Calculated properties

compound & space group & case & theory & result & measured \\
\hline
Ge$_3$Sn & Cmmm & - & MACE-MPA-0 (machine-learned potential) & lowest zone-center optical phonon frequency (negative if imaginary) 30.45 1/cm & - \\
PbZrO$_2$Se & P4/mmm & - & DFT (PBEsol) & lowest zone-center optical phonon frequency (negative if imaginary) -193.7 1/cm & - \\
anatase (TiO$_2$) & - & (100) plane strained biaxially by -1% & r2SCAN meta-GGA & lowest zone-center optical phonon frequency (negative if imaginary) 131.0 1/cm & - \\
FePt$_2$Ni$_9$ & Cmmm & - & EAM (force field) & lowest zone-center optical phonon frequency (negative if imaginary) 64.38 1/cm & - \\
ZnGeN$_2$ & P3m1 & ε_[11$\bar{2}$0] = +1.6%, uniaxial & PET-OMAD-S (machine-learned potential) & lowest zone-center optical phonon frequency (negative if imaginary) 115.5 1/cm & - \\
SiGe7 & Amm2 & +2% uniaxial strain along [010], other dimensions held & Tersoff (force field) & lowest zone-center optical phonon frequency (negative if imaginary) 109.5 1/cm & - \\
MgMn$_5$Ir$_2$ & Amm2 & - & MACE-MPA-0 (machine-learned potential) & lowest zone-center optical phonon frequency (negative if imaginary) 67.20 1/cm & - \\
Ge2CoZnS4 & P4/mmm & - & PET-OMat-S (machine-learned potential) & lowest zone-center optical phonon frequency (negative if imaginary) -199.8 1/cm & - \\
CdHgSTe & P3m1 & (0001) plane strained biaxially by +1% & PW91 & lowest zone-center optical phonon frequency (negative if imaginary) 23.67 1/cm & - \\
wurtzite AlN & P63mc & -0.75% uniaxial strain along [11-20] & DFT (PBE) & lowest zone-center optical phonon frequency (negative if imaginary) 235.0 1/cm; direction-averaged optical dielectric constant 4.536 & unstrained AlN (P63mc): electronic permittivity 4.6 \\
cubic K3Bi & Fm-3m & +1% uniaxial strain along [110] & r2SCAN meta-GGA & lowest zone-center optical phonon frequency (negative if imaginary) 53.65 1/cm & - \\
BaCa2PbS & P4/mmm & - & WC & lowest zone-center optical phonon frequency (negative if imaginary) -53.03 1/cm & - \\
Tl$_2$FBr & P4/mmm & - & DFT-LDA & lowest zone-center optical phonon frequency (negative if imaginary) -116.1 1/cm & - \\
BaAgBi & P6$_3$/mmc & under 1.5 GPa & DFT (PBEsol) & lowest zone-center optical phonon frequency (negative if imaginary) 24.71 1/cm & - \\
MoSe$_2$ & - & 2D form & DFT (PBEsol) & lowest zone-center optical phonon frequency (negative if imaginary) 167.6 1/cm & - \\
YTlTe2 & I4/mcm & - & DFT (PBEsol) & lowest zone-center optical phonon frequency (negative if imaginary) 28.22 1/cm & - \\
HfTa$_2$Nb$_2$N$_5$ & R3m & - & PET-OMat-S (machine-learned potential) & lowest zone-center optical phonon frequency (negative if imaginary) 67.73 1/cm & - \\
Al$_2$PAs & P3m1 & - & GFN1-xTB (tight binding) & lowest zone-center optical phonon frequency (negative if imaginary) 67.32 1/cm & - \\
Cu$_2$O & Pn$\bar{3}$m & ε_[001] = -0.75%, uniaxial & rigid-ion Morse (force field) & lowest zone-center optical phonon frequency (negative if imaginary) -35.13 1/cm & - \\
cubic HfO2 & Fm-3m & at 12 GPa & DFT (PBE) & lowest zone-center optical phonon frequency (negative if imaginary) 270.7 1/cm; direction-averaged optical dielectric constant 5.220 & HfO2 (phase not stated) at ambient pressure: electronic permittivity 4 (from refractive index squared) \\
SrPbO$_3$ & Pm$\bar{3}$m & - & DFT (PBE) & lowest zone-center optical phonon frequency (negative if imaginary) -111.2 1/cm & - \\
CuAu-I ordered InGaAs2 & P-4m2 & - & DFT-LDA & lowest zone-center optical phonon frequency (negative if imaginary) 56.32 1/cm & - \\
ScInN$_2$ & P4/mmm & ε_[110] = -3%, uniaxial & SevenNet-l3i5+D3(BJ) (machine-learned potential) & lowest zone-center optical phonon frequency (negative if imaginary) 143.9 1/cm & - \\
SnO$_2$ & P4$_2$/nmc & - & r2SCAN meta-GGA & lowest zone-center optical phonon frequency (negative if imaginary) -52.93 1/cm; direction-averaged optical dielectric constant 4.748; static refractive index n(0) averaged over directions 2.179 & SnO2 (cassiterite, P42/mnm): refractive index 1.9968 (at 589 nm, anisotropic crystal); SnO2 (rutile, P42/mnm): electronic permittivity 3.9 \\